r²SCAN ΔSCF on r²SCAN+rVV10 geometries gives an I atom (bonded to H, and to Hf of the surface) of intact adsorbed HI on hydroxyl-covered monoclinic HfO2(-111) with OH densities of 2.3 nm⁻² (terminal) and 2.3 nm⁻² (bridging) (θ = 0.76 nm⁻²) (remark: its lab check passed, but had no case like this; at best metastable, as a reacted form is lower) a core-level I 3d5/2 binding energy (from the vacuum level of the adsorbate-free surface, calibrated to one measured line) of 626.34 eV.